DFT results

C₈H₇KS₂ (space group P2₁/c) / hybrid DFT (HSE06) / calculated monolayer bandgap Eg: 2.81 eV
CaSb2O4 (space group C2/m) / r2SCAN+rVV10 / calculated monolayer bandgap Eg: 3.44 eV / calculated smallest direct gap of the isolated layer: 3.73 eV / calculated monolayer bandgap with SOC: 3.43 eV
Hg₂BrF (space group Cm) / hybrid DFT (HSE06) / calculated monolayer bandgap Eg: 3.46 eV
Lu₂CI₂ (space group P3̄m1) / r2SCAN+rVV10 / calculated monolayer bandgap Eg: 0.70 eV / calculated smallest direct gap of the isolated layer: 1.33 eV / calculated monolayer bandgap with SOC: 0.43 eV